Within PBEsol, Fe5Co3PdNi (P4mm, no. 99) (remark: doubtful) is found to have an average DOS within approximately ±0.2 eV of the Fermi level of 0.836 states/eV per atom and a spin polarisation near the Fermi level of -62.91 %. Sb4SeTe5 (Cm, no. 8) was studied in PBE0-1/3, where its calculated width of the largest electronic gap close to EF equals 1.190 eV and its calculated HOMO-LUMO gap equals 1.190 eV. A (100)-oriented surface of YScInN3 (P4/nmm, no. 129) (8.3 Å film) was studied in HSE06 (remark: doubtful: it includes the strain energy of another functional's geometry), where its surface energy equals 2.26 J/m^2. Within HSE06, Fe6GaAl (P4/mmm, no. 123) (remark: doubtful: it relaxed to a cell whose proportions differ from the given one's by over 8%) is found to have an average DOS within approximately ±0.4 eV of the Fermi level of 0.376 states/eV per atom, a spin polarisation near the Fermi level of -36.83 %, a VRH shear modulus G of 61.12 GPa, an E_VRH of 158.7 GPa, an elastic modulus C11 of 179.7 GPa and an elastic modulus C12 of 94.76 GPa. ZrNi2Si2 (I4/mmm) was studied in HSE12s, where its average DOS within approximately ±0.4 eV of the Fermi level equals 0.367 states/eV per atom. Vanadium on the tin site (site 3 of 3) in Bi2Sn3As6 (Cm, no. 8) (1 in 9) was studied in PET-OMat-S (machine-learned potential), where its ΔE_sub equals 0.74 eV. Chlorine on the iodine site in NbSe2IBr (P-1, no. 2) (1 in 6) was studied in rVV10, where its ΔE_sub equals -0.59 eV. A neutral Si vacancy (next to 3 Au) in Y2AuCuSi2 (P-6m2) (24-atom cell) was studied in r2SCAN+SOC, where its average DOS within approximately ±0.4 eV of the Fermi level equals 0.462 states/eV per atom. A (0001)-oriented surface of Pt2AuSn4 (R-3m, no. 166) (9.2 Å film) was studied in r2SCAN+rVV10+SOC, where its vacuum work function equals 4.13 eV. Within r2SCAN, Sb substituting for S (site 1 of 3) in AgCu2PS4 (Pmn21) (1 in 16) is found to have a calculated width of the largest electronic gap close to EF of 0.740 eV and a calculated HOMO-LUMO gap of 0.023 eV. Within DD-RSH-CAM, sodium on the molybdenum site in rocksaline MgMoN2 (1 in 8) (remark: doubtful) is found to have a net spin magnetisation per cell of 0.500 μB and a largest single-site spin moment (m_max) of 0.127 μB. Within PBEsol, oxygen on the fluorine site in ZnReF6 (R-3, no. 148) (4.17% O) is found to have a net spin magnetisation per cell of 9 μB and a largest single-site spin moment (m_max) of 1.706 μB. Nb5V (C2/m, no. 12) was studied in r2SCAN, where its average DOS within approximately ±0.2 eV of the Fermi level equals 1.489 states/eV per atom. Within EV93, a thin (10-10)-oriented layer of NaSrBi (about 7 Å thick (on the ordered crystal's own axes), with Ca for the outermost Sr) is found to have an E_vac − E_CBM of 2.88 eV. Within HISS, a neutral W-on-Rh antisite in WIr2Rh (Amm2) (32-atom cell) is found to have an average DOS within approximately ±0.4 eV of the Fermi level of 0.402 states/eV per atom. Zr2V2Cu3AgGa8 (Fmm2, no. 42) was studied in MACE-MPA-0 (machine-learned potential), where its volume per atom equals 16.1 Å³ per atom. A (110)-oriented surface of Ag7Cu3 (P4/mmm, no. 123) (8.1 Å film) was studied in optB88-vdW, where its average DOS within approximately ±0.2 eV of the Fermi level equals 0.305 states/eV per atom. tetragonal CsAuI3 (I4/mmm) was studied in SCAN, where its calculated E_gap equals 0.82 eV. Experiment gives it an optical gap of 1.31 eV (distorted perovskite, optical reflectivity). Within r2SCAN+D3(BJ), Hg substituting for Al (site 2 of 2) in D022 NbAl3 (I4/mmm) (1 in 27) is found to have an average DOS within approximately ±0.4 eV of the Fermi level of 0.209 states/eV per atom. Within LDA, a (010)-oriented surface of AgHg2InS4 (Cm, no. 8) (6.2 Å film) is found to have an E_vac − E_CBM of 4.24 eV. Within PBEsol, NiHfAs2 (Pnma, no. 62) is found to have a bulk elastic modulus of 132 GPa. Ba2LaO3 (C2/m, no. 12) was studied in AM05, where its average DOS within approximately ±0.4 eV of the Fermi level equals 0.267 states/eV per atom. A (10-10)-oriented surface of Zr3RhCo2Ga3 (P-62m, no. 189) (18.0 Å film) was studied in HSEsol, where its average DOS within approximately ±0.2 eV of the Fermi level equals 0.507 states/eV per atom. Within PBEsol, a (001)-oriented surface of Mn4GeS8 (F-43m, no. 216) (13.9 Å film) is found to have a vacuum work function of 4.98 eV. Within PET-OMat-S (machine-learned potential), BaGe7P12 (R-3) is found to have an elastic modulus C44 of 24.76 GPa and a Poisson's ratio (Hill) of 0.208. Within r2SCAN+SOC, VGa3 (I4/mmm, no. 139) is found to have an average DOS within approximately ±0.2 eV of the Fermi level of 0.193 states/eV per atom. Within HSE12s, a (11-20)-oriented surface of CoCuSn2 (P-6m2, no. 187) (4.0 Å film) (remark: doubtful: it includes the strain energy of another functional's geometry) is found to have a surface energy of 1.07 J/m^2. Within HSE06, Ga substituting for Si in ZrCoSi (Pnma) (1 in 8) is found to have a ΔE_sub of 1.11 eV. Nb4Se3S3 (Pm, no. 6) was studied in BEEF-vdW, where its ΔEf equals -0.96 eV/atom. BaLa3 (R-3m, no. 166) was studied in r2SCAN, where its average DOS within approximately ±0.2 eV of the Fermi level equals 1.599 states/eV per atom and its mean carrier speed at the Fermi energy equals 2.610 10⁵ m/s. Within PBEsol, strontium on the calcium site in Ca2MnNi4Ge3 (C222, no. 21) (1 in 6) (remark: not the ground state) is found to have an average DOS within approximately ±0.4 eV of the Fermi level of 0.709 states/eV per atom, a spin polarisation near the Fermi level of -4.24 %, a net spin magnetisation per cell of 10.81 μB and a largest single-site spin moment (m_max) of 3.345 μB. A (110)-oriented surface of SnSi2Ge3 (C2/m, no. 12) (7.9 Å film, hydrogen-capped) was studied in HSE06, where its valence band maximum below the vacuum level equals 4.85 eV.